At the LDA+U level, Al substituting for Cu in CuO [I4/m] (1 in 16) shows a density of states within about 0.4 eV of the Fermi level of 0.519 states/eV per atom. According to r2SCAN, RhCu₄Ag₄ [#139] has a density of states within about 0.4 eV of the Fermi level of 0.415 states/eV per atom and an energy of mixing from RhCu8 and RhAg8 in the I4/mmm structure of 113.5 meV/atom. According to HISS, a neutral O interstitial in NbCo4Ag [F-43m] (24-atom cell) has a density of states within about 0.4 eV of the Fermi level of 0.273 states/eV per atom, a spin polarisation near the Fermi level of 0.90 %, a net spin moment of the cell of 24 μB and a largest spin moment on one atom of 2.129 μB. At the vdW-DF-C09 level, the neutral Liᵢ defect in Pt₃SeS₃Te₂ [#156] (calculated in a cell of 36 atoms) shows a density of states within about 0.4 eV of the Fermi level of 0.325 states/eV per atom. According to MS-PBEl, the Hf_Nb defect (site 1 of 5) in Nb₅V₃C₃N₅ [#156] (5% Hf substitution) has a density of states within about 0.4 eV of the Fermi level of 0.523 states/eV per atom. At the r2SCAN level, the neutral Hᵢ defect in AuZn [#198] (calculated in a cell of 32 atoms) shows a density of states within about 0.4 eV of the Fermi level of 0.197 states/eV per atom. At the r2SCAN level, In substituting for Mo in CaMoO3 [Pnma] (1 in 8) shows a density of states within about 0.4 eV of the Fermi level of 0.440 states/eV per atom. At the HSE06 level, the Hf_V defect in V₆WSi [#200] (substitution level 1/24) shows a density of states within about 0.4 eV of the Fermi level of 0.611 states/eV per atom. At the r2SCAN+rVV10 level, the Ag_Ni defect in NiP₂ [#58] (12.5% Ag substitution) shows a density of states within about 0.4 eV of the Fermi level of 0.278 states/eV per atom. At the r2SCAN+SOC level, the neutral V_Al defect (next to 8 Al and 4 Ta) in Ta₄Al₅ [#139] (calculated in a cell of 27 atoms) shows a density of states within about 0.4 eV of the Fermi level of 0.379 states/eV per atom. At the HSE12s level, Ru₆Al₅P [#71] shows a density of states within about 0.4 eV of the Fermi level of 0.390 states/eV per atom. At the HSE06 level, the In_Cu defect (site 1 of 2) in Sr₂Cu₃O₅ [#65] (substitution level 1/12) shows a density of states within about 0.4 eV of the Fermi level of 0.109 states/eV per atom. At the GFN1-xTB (tight binding) level, the As_Se defect (site 3 of 4) in Ti₂WMoSe₈ [#44] (substitution level 1/16) (remark: doubtful: it relaxed to a cell whose proportions differ from the given one's by over 8%) shows a density of states within about 0.4 eV of the Fermi level of 0.539 states/eV per atom. According to PBEsol, the Tl_Ga defect (site 2 of 2) in Mn₄Co₈Ga₃Al [#166] (substitution level 1/9) has a density of states within about 0.4 eV of the Fermi level of 0.703 states/eV per atom, a spin polarisation near the Fermi level of 57.87 %, a net spin moment of the cell of 48.85 μB and a largest spin moment on one atom of 2.681 μB. At the optB88-vdW level, the Br_Se defect (6-fold site) in Bi₃Se₄ [#166] (substitution level 1/16) shows a density of states within about 0.4 eV of the Fermi level of 0.417 states/eV per atom. At the LDA level, the neutral V_Zn defect in BaCaZn₂Ge₂ [#164] (calculated in a cell of 24 atoms) shows a density of states within about 0.4 eV of the Fermi level of 0.337 states/eV per atom. According to r2SCAN, the Hf_Sc defect in ScTaAl₄ [#216] (substitution level 1/4) has a density of states within about 0.4 eV of the Fermi level of 0.305 states/eV per atom. According to HSE06, the Au_Ag defect (5-fold site) in La₂Ag₃InAl₄ [#115] (substitution level 1/12) has a density of states within about 0.4 eV of the Fermi level of 0.373 states/eV per atom. At the LDA level, BaPdAgZn [#160] shows a density of states within about 0.4 eV of the Fermi level of 0.409 states/eV per atom. According to AM05, AlB2-type TiB2 [P6/mmm] has a density of states within about 0.4 eV of the Fermi level of 0.136 states/eV per atom. According to r2SCAN, the Cl_N defect (next to 2 Hf, 1 Nb and 3 Zr) in HfZr₂NbN₄ [#10] (substitution level 1/16) has a density of states within about 0.4 eV of the Fermi level of 0.314 states/eV per atom. According to mBEEF, MgPt₃ [#221] has a density of states within about 0.4 eV of the Fermi level of 0.720 states/eV per atom. At the PBEsol level, the Fe_As defect in Cu₃AsS₄ [#215] (substitution level 1/4) shows a density of states within about 0.4 eV of the Fermi level of 0.461 states/eV per atom, a spin polarisation near the Fermi level of 8.31 %, a net spin moment of the cell of 2.787 μB and a largest spin moment on one atom of 2.496 μB. According to r2SCAN+rVV10+SOC, ZrRhNiIn [#216] has a density of states within about 0.4 eV of the Fermi level of 0.746 states/eV per atom. According to AM05, Ta2MoSi2C5 [P3m1] has a density of states within about 0.4 eV of the Fermi level of 0.427 states/eV per atom. According to LDA, Bi substituting for Sn in MnSn2SbO8 [Cmmm] (1 in 4) has a density of states within about 0.4 eV of the Fermi level of 0.161 states/eV per atom, a spin polarisation near the Fermi level of 31.40 %, a net spin moment of the cell of 6.972 μB and a largest spin moment on one atom of 3.442 μB. According to GFN1-xTB (tight binding), the Se_S defect in 1T-NbS₂ (substitution level 1/18) (remark: doubtful: it relaxed to a cell whose proportions differ from the given one's by over 8%) has a density of states within about 0.4 eV of the Fermi level of 0.906 states/eV per atom. At the r2SCAN level, a neutral Ga vacancy in Sc3Ga [Pm-3m] (32-atom cell) shows a density of states within about 0.4 eV of the Fermi level of 1.445 states/eV per atom. At the HSE06 level, Sc substituting for Y in MgYAu4Zn2 [R-3m] (1 in 4) shows a density of states within about 0.4 eV of the Fermi level of 0.301 states/eV per atom. At the PBEsol level, Co₃Ni₄Cu [#99] shows a density of states within about 0.4 eV of the Fermi level of 1.197 states/eV per atom, a spin polarisation near the Fermi level of -60.94 %, a shear modulus (Hill average) of 103.4 GPa, a Young's modulus (Hill average) of 268.9 GPa, an elastic constant C11 of 407.5 GPa and an elastic constant C12 of 81.27 GPa. At the r2SCAN level, the neutral Sbᵢ defect in Ca₈Sb₅P [#82] (calculated in a cell of 28 atoms) shows a density of states within about 0.4 eV of the Fermi level of 0.392 states/eV per atom. At the HSE06 level, Mg8LaZn4 [I4/mmm] (remark: doubtful) shows a density of states within about 0.4 eV of the Fermi level of 0.278 states/eV per atom.